First-principles data

| Compound | Case | Functional | Remark | Estimated residual outward kinetic energy of Si(NH2)F after escape, for a recoil energy of 26.55 eV [eV] |
|---|---|---|---|---|
| NH2/NH-terminated a-Si3N4, reconstructed, then dosed with HF at 3.4 nm⁻² | recoil ejection of Si from the surface, kick along the outward normal to the Si atom and not to its ligands, which has 3 Si-N and 1 Si-F bonds to the surface or its ligands and lies 2.02 Å below the highest atom, 1.16 nm² cell at 0 K | r2SCAN molecular dynamics | not checked against measurements; a learned potential made the glass; it's so stretched that it may come apart | 8.12 |